Calculated properties

Ga4PAs2Sb [R3m] by PET-MAD-S 1.6 (machine-learned potential) (remark: without LO-TO splitting) → highest zone-center phonon frequency 353 cm-1